Q: What does DFT-r2SCAN give for Cr$_{3}$Ir (111) (space group Pm$\bar{3}$n, no. 223) (outermost layer 3 Cr, subsurface Ir and, on the other side, outermost layer Ir, subsurface 3 Cr)?
A: The surface energy γ̄ (mean of top and bottom surfaces) is 2.49 J/m2 and the mean tensile surface stress averaged over in-plane directions is -0.1 N/m.

Task: estimate the r2SCAN+rVV10 result for the (100) surface of CuGa3As2Te2 (space group P-4m2) (ending in CuGaAsTe over Ga2AsTe and, on the other side, ending in Ga2AsTe over CuGaAsTe).
Answer: surface energy γ̄ (mean of top and bottom surfaces) 0.70 J/m2 and mean tensile surface stress averaged over in-plane directions 1.0 N/m

Q: What does r2SCAN+rVV10 give for the (100) surface of MgMnSe2 (space group P-4m2) (ending in MgSe over MnSe and, on the other side, ending in MnSe over MgSe)?
A: The surface energy γ̄ (mean of top and bottom surfaces) is 0.64 J/m2, the filled surface-state level above E$_{v}$ is 0.27 eV, the offset of the empty surface band minimum below the bulk CBM is 0.12 eV and the mean tensile surface stress averaged over in-plane directions is 0.1 N/m.

Task: estimate the r2SCAN+rVV10 result for Hg$_{5}$Se$_{4}$S (01$\bar{1}$2) (space group R3m, no. 160) (outermost layer a half-occupied layer of Hg, subsurface Se, Hg, Se, Hg, Se, Hg and S and, on the other side, outermost layer a half-occupied layer of Hg, subsurface Se, Hg and S).
Answer: surface energy γ̄ (mean of top and bottom surfaces) 0.46 J/m2 and mean tensile surface stress averaged over in-plane directions 0.1 N/m

Q: What does DFT-r2SCAN give for Sr$_{3}$CaRhO$_{6}$ (02$\bar{2}$1) (space group R$\bar{3}$c, no. 167) (outermost layer O, subsurface O, SrCaO (out of SrCaO$_{2}$) and O and, on the other side, outermost layer O (out of SrCaO$_{2}$), subsurface Sr)?
A: The surface energy γ̄ (mean of top and bottom surfaces) is 1.41 J/m2 and the mean tensile surface stress averaged over in-plane directions is 0.1 N/m.

Task: estimate the DFT-r2SCAN result for MnGa$_{3}$ (100) (space group P4$_{2}$/mnm, no. 136) (outermost layer 2 Ga, subsurface Mn and, on the other side, outermost layer Mn, subsurface 2 Ga).
Answer: surface energy γ̄ (mean of top and bottom surfaces) 1.20 J/m2 and mean tensile surface stress averaged over in-plane directions 0.9 N/m

Q: What does DFT-r2SCAN give for TiNiIrPt (001) (space group Pmmm, no. 47) (outermost layer NiPt, subsurface TiIr and, on the other side, outermost layer TiIr, subsurface NiPt)?
A: The surface energy γ̄ (mean of top and bottom surfaces) is 2.79 J/m2 and the mean tensile surface stress averaged over in-plane directions is 2.1 N/m.

Q: What does DFT-r2SCAN give for B$_{6}$C (10$\bar{1}$1) (space group R$\bar{3}$m, no. 166) (outermost layer a half-occupied layer of C, subsurface 2 B and, on the other side, outermost layer a half-occupied layer of C, subsurface C)?
A: The surface energy γ̄ (mean of top and bottom surfaces) is 3.33 J/m2 and the mean tensile surface stress averaged over in-plane directions is -1.2 N/m.

Task: estimate the DFT-r2SCAN result for Sc$_{7}$AsS$_{5}$ (010) (space group Cmcm, no. 63) (outermost layer 2 Sc, subsurface 2 S and, on the other side, outermost layer 2 Sc, subsurface 2 Sc and As).
Answer: surface energy γ̄ (mean of top and bottom surfaces) 1.33 J/m2 and mean tensile surface stress averaged over in-plane directions 0.1 N/m

Task: estimate the DFT-r2SCAN result for CaMg$_{2}$Ag$_{2}$Sn$_{2}$ (01$\bar{1}$2) (space group R$\bar{3}$m, no. 166) (outermost layer Ca, subsurface Ag and, on the other side, outermost layer Ag, subsurface Mg).
Answer: surface energy γ̄ (mean of top and bottom surfaces) 0.91 J/m2 and mean tensile surface stress averaged over in-plane directions 0.0 N/m

Task: estimate the DFT-r2SCAN result for LaScSi (101) (space group I4/mmm, no. 139) (outermost layer La, subsurface Sc and, on the other side, outermost layer Si, subsurface Sc).
Answer: surface energy γ̄ (mean of top and bottom surfaces) 1.32 J/m2 and mean tensile surface stress averaged over in-plane directions 1.2 N/m

Task: estimate the DFT-r2SCAN result for ZrAu$_{2}$ (101) (space group I4/mmm, no. 139) (outermost layer a half-occupied layer of Au, subsurface Zr and, on the other side, outermost layer a half-occupied layer of Au, subsurface Au).
Answer: surface energy γ̄ (mean of top and bottom surfaces) 1.77 J/m2 and mean tensile surface stress averaged over in-plane directions 1.1 N/m

Task: estimate the DFT-r2SCAN result for the (0001) surface of YbB2 (space group P6/mmm) (ending in 2 B over Yb and, on the other side, ending in Yb over 2 B).
Answer: surface energy γ̄ (mean of top and bottom surfaces) 2.77 J/m2 and mean tensile surface stress averaged over in-plane directions 1.8 N/m

Q: What does DFT-r2SCAN give for brownmillerite Ba$_{2}$In$_{2}$O$_{5}$ (211) (outermost layer In$_{2}$O$_{3}$, subsurface O and, on the other side, outermost layer BaO$_{2}$, subsurface Ba)?
A: The surface energy γ̄ (mean of top and bottom surfaces) is 1.01 J/m2 and the mean tensile surface stress averaged over in-plane directions is 1.1 N/m.

Q: What does r2SCAN+rVV10 give for the Ag2MnAlSe4(110) surface (space group I-4) (Se-terminated, with AgAl beneath and, on the other side, Se-terminated, with AgMn beneath)?
A: The surface energy γ̄ (mean of top and bottom surfaces) is 0.55 J/m2 and the mean tensile surface stress averaged over in-plane directions is 0.3 N/m.

Q: What does DFT-r2SCAN give for the (110) surface of ZnPdGaO4 (space group C2/m) (ending in Pd over Zn and, on the other side, ending in Zn over 4 O)?
A: The surface energy γ̄ (mean of top and bottom surfaces) is 1.02 J/m2 and the mean tensile surface stress averaged over in-plane directions is 0.3 N/m.

Q: What does DFT-r2SCAN give for ZrMn$_{6}$Sn$_{6}$ (10$\bar{1}$0) (space group P6/mmm, no. 191) (outermost layer a half-occupied layer of Sn, subsurface 4 Mn and, on the other side, outermost layer a half-occupied layer of Sn, subsurface ZrMn$_{2}$Sn$_{2}$)?
A: The surface energy γ̄ (mean of top and bottom surfaces) is 1.09 J/m2 and the mean tensile surface stress averaged over in-plane directions is 0.9 N/m.

Task: estimate the DFT-r2SCAN result for PdS$_{2}$O$_{7}$ (001) (space group P2$_{1}$/c, no. 14) (outermost layer O (out of SO$_{3}$), subsurface SO$_{2}$ (out of SO$_{3}$) and O).
Answer: surface energy γ̄ (mean of top and bottom surfaces) 0.39 J/m2, filled surface-state level above E$_{v}$ 0.20 eV, offset of the empty surface band minimum below the bulk CBM 0.94 eV and mean tensile surface stress averaged over in-plane directions 1.5 N/m

Q: What does DFT-r2SCAN give for cubic Laves phase PuNi$_{2}$ (100) (space group Fd$\bar{3}$m, no. 227) (outermost layer 2 Ni, subsurface Pu and, on the other side, outermost layer Pu, subsurface 2 Ni)?
A: The surface energy γ̄ (mean of top and bottom surfaces) is 1.85 J/m2 and the mean tensile surface stress averaged over in-plane directions is 2.0 N/m.

Task: estimate the DFT-r2SCAN result for enargite-type Cu$_{3}$PSe$_{4}$ (100) (outermost layer Cu$_{2}$Se$_{2}$, subsurface CuPSe$_{2}$ and, on the other side, outermost layer CuPSe$_{2}$, subsurface Cu$_{2}$Se$_{2}$).
Answer: surface energy γ̄ (mean of top and bottom surfaces) 0.31 J/m2 and mean tensile surface stress averaged over in-plane directions 0.6 N/m

Task: estimate the r2SCAN+rVV10 result for the (110) surface of AgHg2InS4 (space group I-42m) (ending in Hg2S2 over AgInS2 and, on the other side, ending in AgInS2 over Hg2S2).
Answer: surface energy γ̄ (mean of top and bottom surfaces) 0.47 J/m2 and mean tensile surface stress averaged over in-plane directions 0.3 N/m

Q: What does DFT-r2SCAN give for the (100) surface of A15 Nb3Pt (space group Pm-3n) (ending in Nb over Nb2Pt and, on the other side, ending in Nb2Pt over Nb)?
A: The surface energy γ̄ (mean of top and bottom surfaces) is 2.53 J/m2 and the mean tensile surface stress averaged over in-plane directions is 3.0 N/m.

Q: What does DFT-r2SCAN give for Ti$_{7}$MoN$_{8}$ (110) (space group Fm$\bar{3}$m, no. 225) (outermost layer Ti$_{4}$N$_{4}$, subsurface Ti$_{3}$MoN$_{4}$ and, on the other side, outermost layer Ti$_{3}$MoN$_{4}$, subsurface Ti$_{4}$N$_{4}$)?
A: The surface energy γ̄ (mean of top and bottom surfaces) is 2.79 J/m2 and the mean tensile surface stress averaged over in-plane directions is 1.2 N/m.

Q: What does DFT-r2SCAN give for Gd$_{2}$V$_{2}$O$_{7}$ (331) (space group Fd$\bar{3}$m, no. 227) (outermost layer O, subsurface O and Gd$_{3}$VO$_{4}$ and, on the other side, outermost layer 2 O, subsurface O)?
A: The surface energy γ̄ (mean of top and bottom surfaces) is 0.97 J/m2 and the mean tensile surface stress averaged over in-plane directions is 0.8 N/m.